First-principles data

According to revPBE, Ca2ScNbO6 (I4/m) (remark: doubtful) has an electron effective mass of 1.01 electron masses. At the DFT-LDA level, Al3PAs2 (Imm2) (+1% uniaxial strain along [010]) shows an electron effective mass of 0.34 electron masses. At the DFT (PBEsol) level, BaFI (P4/nmm) (keeping the BaFBr lattice) shows an electron effective mass of 0.42 electron masses. At the optB88-vdW level, BaTeF6 (Fdd2) (under uniaxial strain of -1% in the [010] direction) shows an electron effective mass of 3.50 electron masses.